Formula & Space group & System & Theory & Result \\
\hline
cubic boron arsenide (BAs) & F4̄3m, cubic & Be_i at the As-terminated core of the 90° Shockley partial, Burgers vector 1/6⟨112⟩, line along ⟨110⟩, glide plane (111), core structure: glide set, with the double-period reconstruction, one defect per 13.5 Å of line & r2SCAN meta-GGA & distance between Be and its closest neighboring atom at the core, charge -2 2.16 Å; Löwdin charge on Be at the dislocation core in charge state -2 1.37 e; distance of the lowest-energy site from the dislocation core centre, charge state -2 3.5 Å; excess Voronoi volume, in the undecorated dislocation core, of the lowest-energy site for defect charge -2 6.1 % \\
cubic gallium antimonide (GaSb) & F4̄3m, cubic & Be_Ga at the Ga core of the 30° Shockley partial dislocation, Burgers vector 1/6⟨112⟩, line along ⟨110⟩, glide plane (111), core structure: glide set, with its core atoms paired along the line, one defect per 17.3 Å of line & r2SCAN meta-GGA & distance between Be and its closest neighboring atom at the core, charge -1 2.45 Å; Löwdin charge on Be at the dislocation core in charge state -1 1.30 e; distance of the lowest-energy site from the dislocation core centre, charge state -1 4.1 Å; excess Voronoi volume, in the undecorated dislocation core, of the lowest-energy site for defect charge -1 -0.8 % \\